DFT results

Compound, Space group, System, Method, Remark, Result
La2 O6 V1 Zn1, R-3, "(11-20) facet, 11.1 Å thick film", DFT-PBEsol, doubtful: the result may have an error that comes from the set-up or the analysis, largest atomic spin magnetic moment 1.003 μ_B
Sc3ZnC, Cmcm, -, hybrid DFT (HSE06), -, theoretical band gap 0.00 eV